Simulation summary

CuScHfS4 in Imma, #74; HSE06 + spin-orbit coupling; intrinsic carrier conc. (T = 600 K): 5.4e+15 cm⁻³; intrinsic carrier conc. (T = 900 K): 2.1e+17 cm⁻³
CdZnSe2 in Cm; HSE06 + spin-orbit coupling; intrinsic carrier conc. (T = 900 K): 3.5e+14 cm⁻³
Ag5AuF6 in C2/m, #12; HSE06 + spin-orbit coupling; intrinsic carrier conc. (T = 900 K): 4.8e+15 cm⁻³
Bi3InS6 in Cmc2_1, #36; HSE06 + spin-orbit coupling; intrinsic carrier conc. (T = 900 K): 6.2e+16 cm⁻³
WMo3Se8 in P-6m2, #187; r2SCAN + spin-orbit coupling (remark: The undoped crystal's own electrons and holes change the coefficient by 10 μV/K or more up to 10¹⁸ per cm³ at 900 K, and the second set's often at heavier doping and lower temperature too. Those values hang on the gap, and on giving electrons and holes the same relaxation time. r2SCAN usually makes a gap too narrow); intrinsic carrier conc. (T = 600 K): 1.2e+16 cm⁻³; intrinsic carrier conc. (T = 900 K): 5.5e+17 cm⁻³
Au2P3 in C2/m; HSE06 + spin-orbit coupling; intrinsic carrier conc. (T = 300 K): 8.8e+18 cm⁻³; intrinsic carrier conc. (T = 600 K): 1.6e+19 cm⁻³; intrinsic carrier conc. (T = 900 K): 2.8e+19 cm⁻³
Tl2SiSe3 in P-1, #2; r2SCAN + spin-orbit coupling; intrinsic carrier conc. (T = 900 K): 7.4e+15 cm⁻³
Tl2CdSnTe4 in I-42m, #121; HSE06 + spin-orbit coupling; intrinsic carrier conc. (T = 600 K): 5.1e+16 cm⁻³; intrinsic carrier conc. (T = 900 K): 9.8e+17 cm⁻³